Simulation summary

Sn on Si's site at the C core of the basal 90° Shockley partial in SiC (space group P63mc) (4H polytype, Burgers vector 1/3⟨1-100⟩, line along ⟨11-20⟩, glide plane (0001), core structure: glide set, with the double-period reconstruction, one defect per 12.3 Å of line) was studied in r2SCAN meta-GGA, where its Sn nearest-neighbour distance at the dislocation core (q = 0) equals 2.11 Å, its Loewdin partial charge of the tin atom at the dislocation core, for overall defect charge 0 equals 1.10 e, its distance r from the core center, most stable site, charge state 0 equals 3.5 Å and its excess Voronoi volume of its most stable site in the clean dislocation core, for charge state 0 equals 6.5 %.